First-principles data

| Crystal | Space group | Functional | Electric field gradient Vzz at Cu [×10²¹ V/m²] | Electric field gradient asymmetry η at the copper nucleus | Modulus of the copper nuclear quadrupole coupling e²Qq/h [MHz] | Highest NQR transition frequency for Cu [MHz] |
|---|---|---|---|---|---|---|
| NiCu6Au12 | R-3, no. 148 | DFT-r2SCAN | 0.58 | 0.81 | 3.10 | 1.71 |